{"formula": "otherwise clean pseudomorphic Si0.5Ge0.5(001)-2×1 on Si (−2.0% in-plane strain)", "case": "reaction SiH2* → SiH* + H* (decomposition of an adsorbed fragment; the group's H moves to a surface Si atom that is two bonds from its site) bridging the two atoms of one dimer (Si and Si), 2.36 nm² simulation cell", "xc": "RPBE//r2SCAN+rVV10", "remark": "not checked against measurements; one random arrangement of the alloy; the path was followed in a higher electronic state", "reaction energy [eV]": 0.21}
{"formula": "β-PbF2(111)", "case": "ligand transfer F* + Si(CH3)4 → CH3* + SiF(CH3)3, which hands CH3 to a top Pb atom (originally bonded to 7 F), 1.35 nm² cell", "xc": "RPBE//r2SCAN+rVV10", "remark": "r2SCAN+rVV10 missed its lab check on barriers; a lower path may exist; a surface atom is also pulled from its site; may include a rearrangement of the surface", "energy barrier of the back reaction from the adsorbed products [eV]": 1.52}
{"formula": "aqueous etch step in which acetic acid breaks the Si-O bond of the SiO2 model cluster SiF3-OSi(OH)3", "case": "explicit solvation by 3 further H2O, 1 mol dm⁻³ etchant, associative mechanism as an alternative to the lowest route found", "xc": "r2SCAN-D4/SMD//B3LYP-D4", "remark": "this method missed its lab check", "largest free energy barrier at 25 °C measured from the reactants or any preceding minimum [kJ mol⁻¹]": 48.1}
{"formula": "amorphous In-Zn oxide (In:Zn = 1:1)", "case": "In atom (bonded to 5 O; 2.59 Å from the defect) at interstitial H (charge +1; as a hydroxyl; nearest metals Zn at 2.3 Å, Zn at 2.3 Å, Zn at 2.6 Å, In at 2.6 Å and In at 2.8 Å)", "xc": "HSE06 on r2SCAN geometries", "remark": "such values missed their lab check, which had only other elements; a learned potential made the glass", "C_Q(¹¹⁵In) [MHz]": -287}
{"formula": "near-interface H interstitial at Si3N4 on GaN(1-100)", "case": "3.4 Å into the amorphous Si3N4 from interface 2, bonded to 1 N at charge +1, bonded to 1 Si at charge -1, Fermi level at the VBM of GaN, against H2 molecules", "xc": "r2SCAN meta-GGA", "remark": "one site in one model; the H stays a proton, with its electrons on the stack's own atoms; not checked against measurements", "formation energy, charge state 0 [eV]": 2.31}
{"formula": "O adatom on Mo(321) precovered with 1.2 C6H6 per nm²", "case": "periodic surface cell of 1.67 square nanometres", "xc": "rev-vdW-DF2", "remark": "this method missed its lab check on clean surfaces; the clean surface's cell may differ in width", "E_ads − E_ads(clean surface), positive if weaker [eV]": -0.15}
{"formula": "ZnInGaO4", "sg": "No. 160", "case": "Pb substituting for In (PbIn), ordered approximant, net defect charge +1 e, 1×10²⁶ defects/m³, e-ph scattering omitted", "xc": "r2SCAN + T-matrix and Boltzmann transport", "remark": "this method missed its lab check on dopants that give free carriers; the real, disordered material conducts heat much less well", "mean inverse phonon lifetime at 0.5 THz from the defect mass difference alone [ns⁻¹]": 0.011, "mean inverse phonon lifetime at 1 THz from the defect mass difference alone [ns⁻¹]": 0.19, "mean inverse phonon lifetime at 1.5 THz from the defect mass difference alone [ns⁻¹]": 1.4, "mean inverse phonon lifetime at 2 THz from the defect mass difference alone [ns⁻¹]": 19, "mean inverse phonon lifetime at 3 THz from the defect mass difference alone [ns⁻¹]": 21, "mean inverse phonon lifetime at 4 THz from the defect mass difference alone [ns⁻¹]": 35}
{"formula": "reaction NiCp(NO)* → Ni(Cp)* + NO* on Al-terminated NiAl(100)", "xc": "rev-vdW-DF2", "remark": "this method puts whole depositions too far uphill; an adsorbate's ring lies on the surface, and has nearly left its metal", "reaction energy for separately adsorbed reactants and products [eV]": -1.61}
{"formula": "rutile GeO2", "case": "Rh substituting for Ge (RhGe), ground-state configuration in each charge state", "xc": "HSE06 hybrid DFT", "remark": "the supercell may bias an open shell's anisotropy; not checked against measurements", "minimum principal component of the elastic dipole tensor, charge state +1, Fermi level at the valence band maximum (positive for expansion) [eV]": 3.1, "elastic dipole P_mid (intermediate eigenvalue, positive for outward expansion of the crystal), charge +1, EF = VBM [eV]": 5.7, "maximum principal elastic dipole, charge +1, EF − E_VBM = 0 (positive for expansion) [eV]": 9.0}
{"formula": "aqueous [Cr(C2H4NO2)2(H2O)2]⁺ ion", "case": "octahedral, quartet, ligand bound by 2 amine N and 2 carboxyl O; ligand, in any protonation state: glycinate", "xc": "B3LYP-D4/C-PCM with no outer waters", "internuclear distance between the most positively charged H and the O bonded to it [angstrom]": 0.973, "zero-point energy correction [kJ mol⁻¹]": 506.0, "Cr coordination number": 6}
{"formula": "amorphous In-Ga oxide (In:Ga = 1:2)", "case": "O vacancy (charge +1; the missing O was bonded to 1 In and 2 Ga; nearest metals Ga at 2.0 Å, In at 2.0 Å, Ga at 2.5 Å, Ga at 3.0 Å and Ga at 3.4 Å)", "xc": "HSE06 on r2SCAN geometries", "remark": "not checked against measurements; a learned potential made the glass; this form is never the stable one in HSE06", "rms width of the whole ESR spectrum from In, Ga and H hyperfine coupling [mT]": 363.4, "RMS field spread σB of the whole In, Ga and H EPR hyperfine pattern about its center of gravity (largest single-nucleus contribution excluded) [mT]": 18.8, "spin PR (fraction of the ~180-atom supercell)": 0.033}
{"formula": "TS of water-induced Ge–O bond cleavage in Ge(OH)3–OGe(OH)3, a GeO2 cluster model, in aqueous solution", "case": "no further explicit waters, etchant at 1 mol/L, direct path with no adduct; at this point: Ge-O forms, Ge-O breaks and H transfer", "xc": "B3LYP-D4/C-PCM", "Ge–O(leaving group) distance [angstrom]": 2.287, "magnitude of the imaginary wavenumber [cm⁻¹]": 676, "r(Ge–O, forming) [angstrom]": 1.910, "angle between the forming bond and the leaving-group bond [degrees]": 66}
{"formula": "monoclinic HfO2", "sg": "P21/c", "case": "La on Hf's site next to Lu on Hf's site, charge -1, spin 1/2, about C1 symmetry, nucleus: Hf with 7 O at 2.01 to 2.32 Å, 2.07 Å from the atom with the most spin", "xc": "DD-PBE0 on HSE06 geometries", "remark": "this charge is never the stable one; the isotropic part lacks core polarization", "isotropic hyperfine coupling constant of ¹⁷⁷Hf [MHz]": -23.9, "¹⁷⁷Hf anisotropic hyperfine parameter b (A∥ = a + 2b) [MHz]": -1.00}
{"formula": "α-cristobalite SiO2(101) surface with 4.9 single silanol groups per nm²", "case": "band of the O-H stretch of weakly hydrogen-bonded OH bonded to Si (one mode per cell) at the reacting site before the step Y-O-H* + HfCl4 → Y-O-HfCl3* + HCl (earlier: YCp3 binds at O-H and loses Cp as CpH, then H2O replaces the grafted group's Cp with OH, releasing CpH (twice)), slab model with a cell area of 1.6 nm²", "xc": "GGA-PBEsol", "remark": "not checked against measurements; one OH had gained or lost an atom beforehand, which the equation doesn't show; rough, from few k-points", "IR intensity per cell summed over both in-plane directions [km/mol]": 590}
{"formula": "P-site vacancy close to the HfO2/InP(001) interface (In-terminated substrate)", "case": "2.0 Å into the InP from interface 2, the lower cation-terminated (001) face of InP against HfO2, at a site bonded to 4 In", "xc": "HSE06 hybrid DFT", "remark": "one site in one model; includes a wider rearrangement of the stack; this method missed its lab check", "thermodynamic charge transition level ε(+1/0) referenced to the InP valence band maximum [eV]": 1.15, "EC − Et (+1/0, InP) [eV]": 0.17, "thermodynamic transition level ε(+1/0) relative to the valence band maximum of amorphous HfO2 [eV]": 2.69, "EC − Et (+1/0, a-HfO2) [eV]": 2.87, "thermodynamic charge transition level ε(0/-1) referenced to the InP valence band maximum [eV]": 1.18, "EC − Et (0/-1, InP) [eV]": 0.14}
{"formula": "the reaction Hf(cyclo[CCHCHCHCH])(CH3)2(Cp)* → Hf(CH3)2(Cp)* + cyclo[CCHCHCHCH]* on Si-terminated HfSi(210) (axes b < c < a)", "xc": "RPBE//rev-vdW-DF2", "remark": "this method puts whole depositions too far uphill; an adsorbate's ring lies on the surface, and has nearly left its metal", "reaction energy for separately adsorbed reactants and products [eV]": -0.85}
{"formula": "2H-MoS2", "case": "Se-Cl pair (SeS–ClS), 2H polytype, at the measured lattice, charge +1, atom: Cl with 3 Mo at 2.46 Å, part of the defect", "xc": "r2SCAN ΔSCF", "remark": "such values missed their lab check, which had only other elements", "ΔEB(Cl 2p) relative to Cl_S (q = +1) [eV]": 0.04, "Cl 2p initial-state CLS vs. Cl_S (q = +1) [eV]": 0.03, "core-hole screening contribution to the Cl 2p binding-energy shift with respect to substitutional Cl_S with charge +1 [eV]": 0.01}
{"formula": "reaction [Zr(OH)4(H2O)2] + C6H9N3O2 ⇌ [Zr(C6H8N3O2)(OH)3] + 3 H2O in aqueous solution", "case": "ligand, in any protonation state: L-histidinate", "xc": "ωB97M-V/SMD//B3LYP-D4 with no outer waters", "remark": "not checked against measurements, and ωB97M-V/SMD's mean absolute error on binding constants is 9.3 log units", "common logarithm of the reaction equilibrium constant at 25 °C": 10.8, "ΔG° of reaction at 25 °C [kJ mol⁻¹]": -61.4}
{"formula": "Mg3CdTe4", "sg": "P-43m", "case": "Se on Te's site, an ordered alloy, with the pure elements as reservoirs", "xc": "r2SCAN+rVV10 with HSE06 band edges", "remark": "not checked against measurements", "formation energy for EF in the middle of the band gap [eV]": -0.62, "most stable charge state with the Fermi level at midgap [e]": 0.00}
{"formula": "4H-SiC", "sg": "P63mc", "case": "Mg on Si's site next to Si on C's site, 4H polytype, charge -1, C3v symmetry, local vibrational mode: the 3rd highest of 4, 2-fold degenerate, in a phonon gap", "xc": "r2SCAN meta-GGA", "remark": "its lab check passed, but had no case like this", "²⁴Mg → ²⁶Mg isotope shift of the harmonic frequency (defect Mg atom substituted) [cm⁻¹]": -2.9}
{"formula": "gas-phase ligand exchange Mo(N(CH3)2)4 + Al(CH3)3 → Mo(N(CH3)2)3(CH3) + Al(N(CH3)2)(CH3)2", "xc": "transition-state theory with Eckart tunneling on r2SCAN-D4//ωB97X-D3(BJ)", "remark": "not checked against measurements; overstated, as the saddle lies below the reactants", "decadic logarithm of the reaction rate constant in cm³ per molecule per second at 100 °C in the high-pressure limit": -16.1, "decadic logarithm of the reaction rate constant in cm³ per molecule per second at 200 °C in the high-pressure limit": -15.8, "decadic logarithm of the reaction rate constant in cm³ per molecule per second at 300 °C in the high-pressure limit": -15.6, "decadic logarithm of the reaction rate constant in cm³ per molecule per second at 400 °C in the high-pressure limit": -15.4}
{"formula": "rutile-structured SnO2(110) after surface fluorination to 9.3 F/nm²", "case": "reaction SnBr* + 3 F* → Sn vacancy + SnF3Br(g) at a top Sn atom (originally bonded to 5 O and 1 F), in-plane supercell area: 1.29 nm2", "xc": "rev-vdW-DF2//r2SCAN+rVV10", "remark": "not checked against measurements; sensitive to the slab's thickness", "energy change on desorption of the etch product [eV]": 4.48}
{"formula": "CF4 adsorbed on single-layer WS2 without a substrate", "case": "intact molecule, surface coverage 0.72 nm^-2", "xc": "r2SCAN+rVV10", "deformation energy of the surface [eV]": 0.00, "E_def(adsorbate) [eV]": 0.00, "interaction energy of the deformed adsorbate and surface [eV]": -0.19, "dispersion component of the adsorption energy from the nonlocal correlation functional [eV]": -0.15, "ΔZPVE upon adsorption [eV]": 0.01, "highest normal-mode wavenumber of the adsorbate in the harmonic approximation [cm⁻¹]": 1239}
{"formula": "polar orthorhombic (Pca21) HfO2 with Sn on 6.25% of the cation sites", "case": "(111) film at +2% biaxial strain, one quasi-random Hf30Sn2O64 cell, uniform polarization reversal with oxygen crossing the cation planes, through Pbcm", "xc": "DFT-LDA", "remark": "not checked against measurements", "barrier height for polarization switching [meV per formula unit]": 185.5, "E_reversed − E_initial (dopants fixed in place) [meV per formula unit]": 4.0, "spontaneous polarisation along c, taken as half the switched charge [μC/cm²]": 72.1}